Formula	Symmetry	System	Method	Remark	Density of states within about 0.4 eV of the Fermi level [states/eV per atom]
HfPt4Se10	P-3m1	neutral Pt vacancy (site 1 of 2), 45-atom cell	HSE06+D3(BJ)	-	0.103
trigonal NiCu5Al4	#156	-	HSE12s	doubtful: the cells may be in different spin or electronic states, so their differences needn't come from the stated change	0.324